Computed values

formula & space group & functional & 589 nm refractive index along an indicatrix axis inclined at 27° to b & RI at 589 nm (18° from the c axis) & n$_{a}$(589 nm) \\
\hline
triclinic TlGeClF$_{6}$ & No. 1 & r²SCAN shifted to the HSE06 gap & 1.65 & 1.73 & 2.01 \\